{"formula": "GeH2(OH)-SiH3 + H2SO5 reaction in water (Ge–Si bond oxidation, cluster model of SiGe)", "case": "single-step oxidation, alternative to the lowest path found, 3 added explicit waters, 1 M preassembled etchant", "xc": "LC-ωPBE-D3(BJ)/SMD//B3LYP-D4", "remark": "this method missed its lab check; ωB97M-V's barriers for Ge and SiGe are far above those from measured etch rates", "Δ‡G at 25 °C (greatest increase from the reactants or any preceding local minimum) [kJ/mol]": 100.8}
{"formula": "grain boundary diffusion of Hf along the Σ5 (310)[001] symmetric tilt grain boundary in fcc Cu", "xc": "r2SCAN", "remark": "this method missed its lab check", "E_segr vs the solute in its ground-state site in bulk Cu (<0 = bound) [eV]": -1.52}
{"formula": "rutile TiO2", "sg": "P4_2/mnm", "case": "v_O-Ga_Ti complex, charge +1, atom: O with 1 Ga at 1.89 Å and 2 Ti at 1.90 to 2.05 Å, 1.9 Å from the defect", "xc": "PBEsol ΔSCF on r2SCAN geometries", "remark": "such values missed their lab check", "binding-energy shift of the O 1s photoemission peak from its position in the defect-free material [eV]": 0.28}
{"formula": "Ni3Si", "sg": "Pm-3m", "case": "calcium diffusion by exchange with a vacancy, replacing nickel, with a nickel-site vacancy as its partner", "xc": "r2SCAN", "remark": "not checked against measurements; the host rearranges differently round the pair and the lone vacancy; in the lowest pair an atom of Si has filled the Ni vacancy and left its own site empty", "impurity–vacancy binding energy (positive if attractive) [eV]": 1.51}
{"formula": "amorphous oxide of In and Zn in the atomic ratio 2:1", "case": "In atom (bonded to 5 O; to 6 O without the defect; 3.60 Å from the defect) at interstitial H (charge -1; as a hydroxyl; nearest metals In at 2.4 Å, In at 2.7 Å, In at 2.7 Å, In at 2.8 Å and Zn at 2.8 Å)", "xc": "r2SCAN", "remark": "not checked against measurements; a learned potential made the glass; the structure isn't a minimum in HSE06; it may ionize in a larger cell; metals trap two of the electrons, and in HSE06 such forms are almost never as stable as charge +1; without the cell's charged background, about 0.2 eV higher per unit of positive charge; with the core hole its sign may differ", "ΔEB(In 1s, initial state) with respect to the pristine-film In average [eV]": 0.05, "initial-state chemical shift of the In 1s XPS binding energy from the same atom's defect-free value [eV]": 0.43}
{"formula": "H2O2 cleavage of the Si–N bond in SiF3–N(SiH3)2 (Si3N4 cluster model) in aqueous solution, without O–O bond scission", "case": "3 extra explicit H2O, [etchant] = 1 M, second alternative to the lowest path found, associative", "xc": "ωB97M-V/C-PCM//B3LYP-D4", "remark": "this method missed its lab check; ωB97M-V's Si-N barriers are far below those from measured etch rates", "Δ‡G at 25 °C (greatest increase from the reactants or any preceding local minimum) [kJ/mol]": 65.8}
{"formula": "aqueous cleavage of the Ge-Ge bond of GeH2-Ge on an edge of a ten-atom cage cut from germanium and capped with H, as on a (100) face (a cluster model of germanium) by F⁻", "case": "3 additional explicit water molecules, 1 M etchant, direct pathway without adduct formation", "xc": "B3LYP-D4/C-PCM", "remark": "this method missed its lab check; ωB97M-V's barriers for Ge and SiGe are far above those from measured etch rates", "Gibbs free energy at 25 °C of the upper point relative to the lower point (points taken from the ωB97M-V barrier) [kJ/mol]": 171.2}
{"formula": "hydroxylated monoclinic HfO2(-111), with 2.3 terminal OH and 2.3 bridging OH per nm², then modified (added HCl: 0.8 per nm²)", "case": "recoil ejection of HfCl from the surface, kick along the outward normal to the group HfCl as a whole, which has 6 Hf-O bonds to the surface and whose Hf lies 2.41 Å below the highest atom, 1.31 nm² cell at 0 K", "xc": "HSE06 on r2SCAN geometries", "remark": "not checked against measurements", "energy to remove a neutral HfCl fragment to infinity without any relaxation [eV]": 21.63}
{"formula": "O-deficient, Al-doped monoclinic Hf0.25Zr0.75O2 (P21/c), 6.25% of cation sites holding Al and 1.56% of O sites empty for charge neutrality", "case": "fully relaxed, single Zr23Hf7Al2O63 SQS", "xc": "HSE06", "remark": "not checked against measurements", "calculated band-gap energy (counting any defect levels) [eV]": 5.37}
{"formula": "GaAlAs2 (space group P-4m2) in which Si replaces 3.12% of the Ga atoms (3.4×10²⁰ cm⁻³)", "case": "atomically ordered alloy, neutral dopants on a regular lattice, r2SCAN cell of the dopant-free crystal, SOC off", "xc": "r2SCAN", "remark": "not checked against measurements", "band velocity at EF normalised to the undoped value after correction for band folding by the dopant array": 0.96, "unfolded spectral weight at the Fermi level [%]": 85, "proportion of the band's wavefunction weight on Si sites at E = EF [%]": 7.2, "Fermi-surface band character from the original atom on the dopant site, before substitution [%]": 1.6}
{"formula": "monoclinic ZrO2", "sg": "P2_1/c", "case": "Ga_Zr-F_O complex, charge -1, spin 1/2, on the O site with 3 Zr at a mean 2.09 Å, about C1 symmetry, nucleus: Zr with 7 O at 2.03 to 2.30 Å, 3.44 Å from the atom with the most spin", "xc": "HSE06", "remark": "this charge is never the stable one; the isotropic part lacks core polarization", "⁹¹Zr anisotropic hyperfine coupling constant b (A∥ = a + 2b) [MHz]": 0.48}
{"formula": "amorphous oxide of In and Zn in the atomic ratio 5:1", "case": "O atom (of a hydroxyl; neighbours In at 2.16 Å (which has 6 O), In at 2.25 Å (5 O); H at 0.981 Å; 0.98 Å from the defect) at interstitial H (charge +1; as a hydroxyl; nearest metals In at 2.6 Å, In at 2.6 Å, In at 2.6 Å, In at 2.8 Å and In at 3.4 Å)", "xc": "r2SCAN with half a core hole", "remark": "such values missed their lab check; a learned potential made the glass", "O K-edge NEXAFS onset shift referenced to the same atom without the defect [eV]": 2.31, "O K-edge XAS centroid shift vs. the same atom in the defect-free structure [eV]": 1.94}
{"formula": "reaction Ir(EtCp)(CO)2* → Ir(EtCp)(CO)* + CO* on Ir(111) precovered with 5.6 CO per nm²", "case": "slab cell with a surface area of 1.61 nm²", "xc": "rev-vdW-DF2", "remark": "this method missed its lab check on clean surfaces' barriers", "activation barrier relative to the adsorbed reactant [eV]": 0.04}
{"formula": "gaseous TiH(vinyl)3⁺", "case": "doublet, rearranged, cation of: hydridotrivinyltitanium", "xc": "ωB97X-D3(BJ)", "shortest Ti–C interatomic distance [Å]": 1.993}
{"formula": "beta-PbF2 (111)", "case": "reaction Pb* + 2 F* + 2 SiI4(g) → Pb vacancy + PbI2(g) + 2 SiFI3(g) at a top Pb atom (originally bonded to 7 F), 1.35 nm² slab cell", "xc": "r2SCAN+rVV10", "remark": "this method missed its lab check on which materials etch; may include a rearrangement of the surface; the vacancy's form may be peculiar to r2SCAN+rVV10", "overall energy of reaction per atom etched [eV]": 0.29}
{"formula": "OH adsorbed on Rh(111) precovered with 1.3 hfac per nm²", "case": "1.57 nm² cell, hfac: hexafluoroacetylacetonate", "xc": "RPBE//rev-vdW-DF2", "remark": "the same calculation in rev-vdW-DF2 missed its lab check on clean surfaces", "E_f (vs. H2O(g), H2(g)) [eV]": 0.42}